{"compound": "Mn3WMo2Nb3Ta3", "space_group": "#44", "method": "DFT (LDA)", "remark": "doubtful: it includes the strain energy of another functional's geometry", "energy of mixing from TaNbMoMn and TaNbWMn in the F-43m structure [meV/atom]": -0.359}